hexagonal Hf2S (P63/mmc) (under biaxial strain of +1.5% in the (0001) plane) was studied in rSCAN, where its theoretical band gap equals 0.00 eV.
RbSrSbCl6 (P312) was studied in r2SCAN0, where its theoretical band gap equals 5.35 eV.